Simulation summary

crystal	symmetry	lab value	method	remark	energy of formation [eV per atom]
Sr2MgGa7	C222	-	r²SCAN+D3(BJ)	doubtful: it includes the strain energy of another functional's geometry	-0.48
ordered LaSb0.25As0.75	Pm-3m, no. 221	-	PET-OMAD-S (machine-learned potential)	-	-1.27
La3BiS3	C2/m, no. 12	-	r²SCAN+D3(BJ)-ATM	-	-2.13
ZrSe2I2	C2/m	-	HSE06+D3(BJ)	-	-1.22
SnSe	I4/m	SnSe (Pnma): formation enthalpy -88.7 kJ/mol (298.15 K)	optPBE-vdW	-	-0.37
InGa2P3	Pmm2, no. 25	-	AM05	doubtful: it includes the strain energy of another functional's geometry	-0.32
Ga2AlNAs2	I-4m2	-	SOGGA11	-	-0.15
ScPtIn	P-62m, no. 189	-	GGA-PBEsol	-	-0.94
Mg2Cd3S4Te	R3m, no. 160	-	HSE	-	-0.97
Ta3Ga	Pm-3n, no. 223	-	GGA-PBEsol	-	-0.10
Au2MgZnAs2	P-4m2, no. 115	-	HSE	-	-0.16
Ba2Ag2IBr5	Cm, no. 8	-	vdW-DF3-opt2	doubtful: it includes the strain energy of another functional's geometry	-1.64